copper (Fm-3m), [010] step on the (100) surface, mean for Cu atoms coordinated by 8 atoms within 3.03 Å, non-reconstructed (701) vicinal with single-height steps separating terraces of width 12.5 Å by DFT (PBEsol) → displacement Δz from the ideal bulk site along the outward normal of the vicinal surface -0.05 angstrom, mean bond-length relaxation (d − d_bulk)/d_bulk -1.0 %, ε_d − E_F (occupied states only) -2.46 eV